Calculated properties

Si(CH3)(OH)2–OH + HF·H3O⁺ (aqueous Si–O cleavage, low-k OSG cluster model), reactants plus 3 explicit H2O, preformed etchant complex conc. 1 M, associative mechanism, alt. to lowest path found by DLPNO-CCSD(T)/CBS//B3LYP-D4 plus ωB97M-V/SMD solvation (remark: this method missed its lab check) -> Gibbs free energy of activation ΔG‡ at 25 °C for the greatest climb from the reactants or any previously reached minimum 75.1 kJ/mol
aqueous cleavage of the Si-N bond of Si(NHSiH3)2(OH)-NHSiH3 (a cluster model of silicon nitride) by NH2OH (by its O), associative attack at 1 molar etchant, with 3 more water molecules included explicitly by PBE0-D3(BJ)/SMD//B3LYP-D4 (remark: this method missed its lab check; ωB97M-V's Si-N barriers are far below those from measured etch rates) -> Gibbs free energy of activation ΔG‡ at 25 °C for the greatest climb from the reactants or any previously reached minimum 58.2 kJ/mol, log10 of the Eyring rate constant per bond (s⁻¹) at 25 °C and 1 M etchant 2.6
aqueous-phase attack of the OH⁻ ion that cleaves the Si–N bond of Si(NH2)(OH)2-NH2 (a cluster representing silicon nitride), associative attack at 1 molar etchant, with 3 more water molecules included explicitly by DLPNO-CCSD(T)/CBS//B3LYP-D4 plus ωB97M-V/SMD solvation (remark: this method missed its lab check; ωB97M-V's Si-N barriers are far below those from measured etch rates) -> Gibbs free energy of activation ΔG‡ at 25 °C for the greatest climb from the reactants or any previously reached minimum 51.6 kJ/mol, log10 of the Eyring rate constant per bond (s⁻¹) at 25 °C and 1 M etchant 3.8
the aqueous cleavage of the Si-N bond of Si(NH2)-NH at a corner of the cage Si4(NH)6, whose other corners bear H (a cluster model of silicon nitride) by F⁻, 3 further explicit waters, etchant at 1 mol/L, associative path by LC-ωPBE-D3(BJ)/SMD//B3LYP-D4 (remark: this method missed its lab check; ωB97M-V's Si-N barriers are far below those from measured etch rates) -> Gibbs free energy of activation ΔG‡ at 25 °C for the greatest climb from the reactants or any previously reached minimum 57.1 kJ/mol, log10 of the Eyring rate constant per bond (s⁻¹) at 25 °C and 1 M etchant 2.8